Calculations on V_O defect in amorphous InGaZnO4 with a low density of 5.24 g/cm³ (number of atoms: 168, sample index: 1) with HSE06 (relaxed in HSE06) + transition-state theory with r2SCAN prefactors (remark: a learned potential made the glass; not checked against measurements; corrected for the glass's own relaxation) yield an activation energy for defect diffusion (charge +2, 100–400 °C) of 1.33 eV and a log10 of the Arrhenius prefactor of the diffusivity in cm²/s for charge +2 between 100 and 400 °C of -2.1.

With HSE06 + transition-state theory with r2SCAN prefactors, we obtain for missing oxygen atom in amorphous In-Ga-Zn oxide with In, Ga and Zn in the atomic ratio 2:1:2 (number of atoms: 161, sample index: 2) (remark: a learned potential made the glass; not checked against measurements) an activation energy for defect diffusion (charge +2, 100–400 °C) of 1.38 eV and a log10 of the Arrhenius prefactor of the diffusivity in cm²/s for charge +2 between 100 and 400 °C of -1.2.

Calculations on amorphous indium gallium zinc oxide (In:Ga:Zn = 1:3:2 in atomic ratio) with interstitial hydrogen (number of atoms: 168, sample index: 7) with HSE06 (relaxed in HSE06) + transition-state theory with r2SCAN prefactors (remark: a learned potential made the glass; the activation energy is too high, to judge by measurements) yield an activation energy for defect diffusion (charge +1, 100–400 °C) of 1.07 eV and a log10 of the Arrhenius prefactor of the diffusivity in cm²/s for charge +1 between 100 and 400 °C of -1.8.

Calculations on hydrogen interstitial (H_i) in amorphous In-Ga oxide with In:Ga = 1:2 (average over samples) with HSE06 (relaxed in HSE06) + transition-state theory with r2SCAN prefactors (remark: a learned potential made the glass; the activation energy is too high, to judge by measurements) yield an activation energy for defect diffusion (charge +1, 100–400 °C) of 1.35 eV.

With HSE06 (relaxed in HSE06) + transition-state theory with r2SCAN prefactors, we obtain for hydrogen interstitial (H_i) in amorphous Ga-Zn oxide with Ga:Zn = 1:2 (number of atoms: 156, sample index: 5) (remark: a learned potential made the glass; the activation energy is too high, to judge by measurements) an activation energy for defect diffusion (charge +1, 100–400 °C) of 1.37 eV and a log10 of the Arrhenius prefactor of the diffusivity in cm²/s for charge +1 between 100 and 400 °C of -1.8.

Calculations on missing oxygen atom in amorphous In-Ga-Zn oxide with In, Ga and Zn in the atomic ratio 1:1:4 (number of atoms: 156, sample index: 6) with HISS + transition-state theory with r2SCAN prefactors (remark: a learned potential made the glass; not checked against measurements; corrected for the glass's own relaxation) yield an activation energy for defect diffusion (charge +2, 100–400 °C) of 1.94 eV and a log10 of the Arrhenius prefactor of the diffusivity in cm²/s for charge +2 between 100 and 400 °C of -2.0.

With HSE06 + transition-state theory with r2SCAN prefactors, we obtain for hydrogen interstitial (H_i) in amorphous In-Zn oxide with In:Zn = 1:5 (number of atoms: 150, sample index: 2) (remark: a learned potential made the glass; the activation energy is too high, to judge by measurements) an activation energy for defect diffusion (charge +1, 100–400 °C) of 1.24 eV and a log10 of the Arrhenius prefactor of the diffusivity in cm²/s for charge +1 between 100 and 400 °C of -1.3.

Calculations on hydrogen interstitial (H_i) in amorphous In-Zn oxide with In:Zn = 1:2 (number of atoms: 156, sample index: 6) with DD-PBE0 + transition-state theory with r2SCAN prefactors (remark: a learned potential made the glass; the activation energy is too high, to judge by measurements) yield an activation energy for defect diffusion (charge +1, 100–400 °C) of 1.25 eV and a log10 of the Arrhenius prefactor of the diffusivity in cm²/s for charge +1 between 100 and 400 °C of -0.6.

Calculations on missing oxygen atom in amorphous In-Ga-Zn oxide with In, Ga and Zn in the atomic ratio 5:1:6 (number of atoms: 162, sample index: 1) with r2SCAN + transition-state theory (remark: a learned potential made the glass; not checked against measurements; the highest saddle's energy is only estimated) yield an activation energy for defect diffusion (charge +2, 100–400 °C) of 0.95 eV and a log10 of the Arrhenius prefactor of the diffusivity in cm²/s for charge +2 between 100 and 400 °C of -3.3.

Calculations on hydrogen interstitial (H_i) in amorphous Ga-Zn oxide with Ga:Zn = 5:1 (number of atoms: 174, sample index: 4) with HISS + transition-state theory with r2SCAN prefactors (remark: a learned potential made the glass; the activation energy is too high, to judge by measurements) yield an activation energy for defect diffusion (charge +1, 100–400 °C) of 1.66 eV and a log10 of the Arrhenius prefactor of the diffusivity in cm²/s for charge +1 between 100 and 400 °C of -0.8.

Calculations on oxygen vacancy (V_O) in amorphous indium zinc oxide with In:Zn = 5:1 (number of atoms: 174, sample index: 7) with DD-PBE0 + transition-state theory with r2SCAN prefactors (remark: a learned potential made the glass; not checked against measurements; the highest saddle's energy is only estimated; corrected for the glass's own relaxation) yield an activation energy for defect diffusion (charge +2, 100–400 °C) of 0.94 eV and a log10 of the Arrhenius prefactor of the diffusivity in cm²/s for charge +2 between 100 and 400 °C of -1.2.

With HSE06 + transition-state theory with r2SCAN prefactors, we obtain for oxygen vacancy (V_O) in amorphous gallium zinc oxide with Ga:Zn = 1:5 (number of atoms: 150, sample index: 1) (remark: a learned potential made the glass; not checked against measurements) an activation energy for defect diffusion (charge +2, 100–400 °C) of 1.48 eV and a log10 of the Arrhenius prefactor of the diffusivity in cm²/s for charge +2 between 100 and 400 °C of -1.6.